Computed values

Formula & Symmetry & System & Method & Result \\
\hline
tetragonal Zr5MoSi4 & P4/m, No. 83 & - & r²SCAN & power reflection coefficient at 589 nm 51.72 %; refractive index n (λ = 589 nm) 3.381; absorption index k at 589 nm 2.970; refractive index n (λ = 193 nm) 2.167; absorption index k at 193 nm 2.373 \\
tetragonal NiPd2Fe & P4/mmm, No. 123 & +2% biaxial (001) strain at constant perpendicular cell length & r²SCAN & mean in-plane normal stress in the tension-positive convention 7.184 GPa \\